HfZrO4 (space group Pc), C on O's site next to Ga on Hf's site, an ordered alloy, in its lowest form at each charge
functional: r²SCAN
remark: not checked against measurements
lowest principal value of the elastic dipole (positive if it expands the crystal) (charge -3, Fermi level at the valence band top): 4.6 eV
middle principal value of the elastic dipole (positive if it expands the crystal) (charge -3, Fermi level at the valence band top): 16.1 eV
highest principal value of the elastic dipole (positive if it expands the crystal) (charge -3, Fermi level at the valence band top): 20.9 eV

bond-breaking step HCOOH* → COOH* + hydrogen adatom on molybdenum (321) with a preadsorbed (CH3)3CN density of 3.0 nm⁻², 1.67 nm² cell
functional: rev-vdW-DF2
remark: the layer has a lower arrangement that the search missed; counts from the reactant's rearranged layer; the search may have missed a lower arrangement of the layer
C-H distance in the transition state (breaking bond): 1.40 Å
magnitude of the transition state's imaginary frequency (rigid slab): 546 cm-1
net Bader charge on the adsorbate in the transition state: -0.94 e
zero-point correction to the forward barrier: -0.12 eV

(-111)-oriented monoclinic HfO2 after surface hydroxylation (2.3 × 10¹⁴ terminal and 2.3 × 10¹⁴ bridging OH groups/cm²), Si atom (bonded to 2 F, and to O and Hf of the surface) of intact adsorbed SiF2, coverage 0.76 per nm²
functional: HSE06 ΔSCF on r2SCAN+rVV10 geometries
remark: its lab check passed, but had no case like this
core-level Si 2p3/2 binding energy (from the vacuum level of the adsorbate-free surface, calibrated to one measured line): 107.26 eV

gaseous Sc(NH2NH)Cp2
functional: ωB97X-D3(BJ)
dipole moment: 2.41 D

C_i near the Al2O3/4H-SiC(0001) interface, 2.8 Å into the amorphous Al2O3 from interface 1, the Si face, (0001), of 4H-SiC against Al2O3, bonded to 1 Al + 2 O at charge +2, bonded to 2 Al + 1 H + 1 O at charge -2
functional: r²SCAN
remark: one site in one model; its rebonding leaves an atom further out short of a bond; the defect moves or rebonds away from this site; its depth differs with its charge; the same calculation in HSE06 missed its lab check
effective correlation energy U (charge +1): -0.05 eV

bare Si0.5Ge0.5(100), with buckled dimers (p(2×2)), one impact of a neutral 15 eV Ar atom, incident along the normal, aimed at a point 0.1 Å from the middle of the widest gap between the top atoms, on a line that passes 0.51 Å from Ge 2.9 Å below the top and 1.52 Å from Ge 4.3 Å below the top, slab at 0 K
functional: r2SCAN molecular dynamics
remark: one trajectory, not a mean
greatest depth of the Ar (below the host's highest atom, negative above it): 1.42 Å
closest approach of the projectile to any Ge atom: 1.90 Å
closest approach of the projectile to any Si atom: 2.50 Å
greatest recoil energy of any of the slab's Si atoms: 0.90 eV
greatest recoil energy of any of the slab's Ge atoms: 2.75 eV

gaseous AgO, name: silver monoxide
functional: binary-encounter-Bethe (BEB) theory on Hartree-Fock orbitals with an ωB97M-V threshold
remark: not checked against measurements
total electron-impact ionization cross section at 10 eV: 0.0921 Å²
total electron-impact ionization cross section at 12 eV: 0.367 Å²

α-alumina (space group R-3c), Be at the Al position, charge +1, spin 1, about C1 symmetry, nucleus: Al with 6 O at 1.82 to 1.98 Å, 1.89 Å from the atom with the most spin
functional: DD-PBE0 on HSE06 geometries
remark: the isotropic part lacks core polarization
isotropic ²⁷Al hyperfine coupling a: -12.0 MHz
axial ²⁷Al hyperfine coupling b (A∥ = a + 2b): 0.69 MHz

diffusion of the interstitial C along the coincidence interface of Al-terminated θ-CuAl2(001) with TiN(001), matched at 1:4 surface cells, rotated by 0°, TiN strained by 0.3% and 0.3%
functional: RPBE
remark: the same calculation in r2SCAN missed its lab check; an idealized interface
segregation energy from the same defect in bulk CuAl2 (negative if bound): 0.14 eV

amorphous indium zinc oxide with an atomic In:Zn ratio of 1:2, Zn atom (bonded to 4 O; 2.80 Å from the defect) at an O vacancy (charge +2; the missing O was bonded to 2 In and 2 Zn; nearest metals Zn at 2.1 Å, Zn at 2.3 Å, In at 2.4 Å, In at 2.4 Å and Zn at 2.8 Å)
functional: LAK on r2SCAN geometries
remark: such values missed their lab check; a learned potential made the glass; includes a lasting rearrangement of the glass
quadrupole coupling C_Q of ⁶⁷Zn: 34.3 MHz

orthorhombic Cu3Al (space group Pmmn), unsupported nanowire of diameter 0.98 nm with its axis along [001], made, with the a axis shorter than b, 28 atoms per repeat, as Al7Cu21
functional: r²SCAN
remark: not checked against measurements
excess energy over the bulk crystal (0 K): 0.574 eV/atom
excess energy per nominal surface area (0 K): 1.87 J/m²

the aqueous conversion of [ReO3(C2H4NO2)(H2O)] (distorted octahedral, singlet, ligand bound by 1 amine N and 1 carboxyl O) to [ReO3(C2H4NO2)] (trigonal bipyramidal, singlet, ligand bound by 1 amine N and 1 carboxyl O), balanced by liquid water; ligand, in any protonation state: glycinate
functional: ωB97M-V/SMD//B3LYP-D4 with no outer waters
remark: not checked against measurements
standard Gibbs energy change at 25 °C: 12.7 kJ/mol

bare Ag(111) substrate, ordered monolayer of the alkyne C20H38 (R-C≡CH → RCC* + ½ H2, R = octadecyl), 3.97 molecules per nm², 2 per cell
functional: r2SCAN+rVV10 on rev-vdW-DF2 geometries
remark: not checked against measurements
reaction energy per molecule (from the uncoated surface and the gas, negative if favourable): -1.70 eV
work function of the uncoated surface: 4.55 eV

2H-tungsten diselenide, P–Mo complex (P_Se–Mo_W), 2H polytype, at the measured lattice, charge 0, Cs symmetry, local vibrational mode: the 2nd highest of 3, mainly a stretch of W-P
functional: GGA-PBEsol
harmonic wavenumber: 349 cm-1

gaseous RuCp(allyl)(CO), name: (allyl)(carbonyl)(cyclopentadienyl)ruthenium
functional: binary-encounter-Bethe (BEB) theory on G0W0 levels//ωB97X-D3(BJ)
remark: not checked against measurements
peak total electron-impact ionization cross section: 30.2 Å²
electron energy at the peak of the ionization cross section: 74 eV

Ir(111) surface with a (2×2) overlayer of O in fcc hollows at 0.25 ML coverage, band of the symmetric C-H stretch of CH3 bonded to C (one mode per cell) at the reacting site after the step Ru(EtCp)2 → C14H17Ru* + H* (Ru(EtCp)2 dissociates at a C-H bond of an ethyl's CH3), 1.0 nm² cell
functional: r2SCAN+rVV10
remark: not checked against measurements; the product may have lower forms
infrared intensity (per cell, field normal to the surface): 1.4 km/mol

bare GaAs(110) surface, reaction AsH3(g) → AsH2* + H* (dissociative adsorption; AsH2 goes to the In atom and H to the As atom) at two bonded surface atoms (bare In and bare As), 1.35 nm² cell
functional: r2SCAN+rVV10
remark: this method missed its lab check on barriers
activation barrier (from the adsorbed state): 1.27 eV
transition-state energy (relative to the separated reactants): 0.63 eV
reverse barrier: 1.33 eV

amorphous gallium zinc oxide with an atomic Ga:Zn ratio of 5:1, O atom (bonded to 2 Ga and 1 Zn; 3.33 Å from the defect) at an O vacancy holding one H (charge -1; as H on metal; the missing O was bonded to 3 Ga; nearest metals Ga at 1.9 Å, Ga at 2.0 Å, Ga at 2.5 Å, Ga at 2.9 Å and Zn at 3.0 Å)
functional: r²SCAN
remark: not checked against measurements; a learned potential made the glass; metals trap two of the electrons; includes a lasting rearrangement of the glass; without the cell's charged background, about 0.2 eV higher per unit of positive charge; with the core hole its sign may differ
initial-state O 1s binding-energy shift (relative to its element's mean in the defect-free film): 0.24 eV
initial-state O 1s binding-energy shift (relative to the same atom without the defect): -0.11 eV

clean (111) surface of Cu2O, N atom (bonded to O of the surface) of reacted NF3 (split into NO (with O from the slab, with no bond to the surface) and 3 × F (on Cu)), coverage 0.81 per nm²
functional: r2SCAN on r2SCAN+rVV10 geometries
remark: another termination may be more stable; the surface is metastable, as it has a lower form; includes a rearrangement of the slab; other products may be lower
Bader charge of N (ground state): 1.12 e

H-capped Si(110) (one H per top Si) after extra H uptake of 9.6 per nm², recoil ejection of SiH3 from the surface, kick along the outward normal to the group SiH3 as a whole, which has 1 Si-Si bond to the surface and whose Si lies 2.44 Å below the highest atom, 1.25 nm² cell at 0 K, one trajectory after a recoil of 8.292 eV
functional: r2SCAN molecular dynamics
rise of the SiH3 (at 118.01 fs): 6.53 Å
rise of the SiH3 (at 131.8 fs): 7.02 Å

monoclinic zirconia (space group P21/c), Au at the Zr position, net spin 1 μB at charge +2 and 0 μB at charge +1, in a metastable form at charge +1
functional: HSE
remark: from an extrapolated curve; such values missed their lab check
relaxation energy (charge +2, from the geometry of charge +1): 1.00 eV
Huang Rhys factor (charge +2, from the geometry of charge +1): 25

tin-doped tetragonal-phase HfO2 (P42/nmc), doping level 6.25% of cation sites, clamped to the polar phase's (111) plane at -2% biaxial strain, in its own lowest orientation, one quasi-random Hf30Sn2O64 cell
functional: r2SCAN+rVV10
remark: this method missed its lab check; the tetragonal cell is distorted, and is tetragonal only on average
energy relative to the polar Pca21 film: 33.3 meV per formula unit

As-doped γ-InSe (space group R3m), 6.25% As on the Se sublattice, 1.1×10²¹ cm⁻³, bulk layered crystal, periodic array of neutral dopants, site beside 3 In (in its layer's lower half, along z), at the undoped r2SCAN+rVV10 lattice, site symmetry 3m, no spin-orbit coupling
functional: LAK on r2SCAN+rVV10 geometries
remark: the same calculation in HSE06 missed its lab check; another form is close in energy, and other methods may prefer it
computed change in the band gap on doping (between the host-like band edges): -0.155 eV

amorphous indium gallium oxide with an atomic In:Ga ratio of 1:1, Ga atom (bonded to 4 O; 2.97 Å from the defect) at interstitial H (charge +1; as a hydroxyl; nearest metals In at 2.7 Å, In at 2.7 Å, In at 2.8 Å, Ga at 3.0 Å and Ga at 3.4 Å)
functional: LAK on r2SCAN geometries
remark: such values missed their lab check; a learned potential made the glass
quadrupole coupling C_Q of ⁷¹Ga: 17.4 MHz